According to GGA-PBEsol, CdZnIn4O8 (space group R3m) has a shear modulus (Hill average) of 43.91 GPa, a Young's modulus (Hill average) of 119.8 GPa, an elastic constant C11 of 229.9 GPa, an elastic constant C12 of 120.6 GPa and an elastic constant C13 of 104.1 GPa.
At the EAM (force field) level, PtPd2Cu (space group Cmmm) shows a shear modulus (Hill average) of 60.65 GPa, a Young's modulus (Hill average) of 166.2 GPa, a Poisson's ratio (Hill average) of 0.370, a longitudinal speed of sound in a polycrystal of 4.572 km/s, a transverse speed of sound in a polycrystal of 2.075 km/s and an elastic Debye temperature of 289.7 K.